Calculated properties

Task: estimate the HSE06 on r²SCAN geometries result for a Ga atom (neighbours O at 1.85, 1.85, 1.90 and 1.90 Å; nearest metal Zn at 2.87 Å; 2.46 Å from the defect) at interstitial H (charge +1; as a hydroxyl; nearest metals Zn at 2.3 Å, Zn at 2.4 Å, Ga at 2.5 Å, Ga at 2.8 Å and In at 3.2 Å) in a-InGaZnO<sub>4</sub> (cooling rate 270 K/ps) (remark: such values missed their lab check; a learned potential made the glass; the sign means little, as η is near 1).
Answer: ⁷¹Ga C_Q 7.1 MHz and η<sub>Q</sub> 0.98